Computed values

PBEsol on HSE06 geometries run on baddeleyite (zirconium oxide), pair made of Y substituting for Zr and F substituting for O, charge -1, spin 1/2, on the O site with 3 Zr at a mean 2.09 Å, about C1 symmetry, nucleus: Zr with 7 O at 2.08 to 2.26 Å, 3.24 Å from the atom with the most spin (remark: hardly checked against measurements for such a metal; the orbital term is left out, and may be large; the isotropic part lacks core polarization) finished: ⁹¹Zr dipolar hyperfine term T (A∥ = a_iso + 2T) = -6.14 MHz
DD-PBE0 on HSE06 geometries run on HZO (Pc, no. 7), pair made of Y substituting for Hf and Ti substituting for Hf, polar orthorhombic phase, Hf and Zr in alternate (001) planes, charge 0, spin 1/2, about C1 symmetry, nucleus: Zr with 7 O at 2.03 to 2.29 Å, 2.27 Å from the atom with the most spin (remark: hardly checked against measurements for such a metal; a lower, rearranged state exists; the isotropic part lacks core polarization) finished: ⁹¹Zr dipolar hyperfine term T (A∥ = a_iso + 2T) = -0.53 MHz